First-principles data

## an adlayer of BH on W(110), 1.14 nm² cell
rev-vdW-DF2 results
remark: lies above a mixture of thinner and denser layers in rev-vdW-DF2
average formation energy per adsorbate at a coverage of 2.6 nm⁻², relative to gas-phase BH3 and H2: -2.07 eV
average formation energy per adsorbate at a coverage of 10.5 nm⁻², relative to gas-phase BH3 and H2: -2.02 eV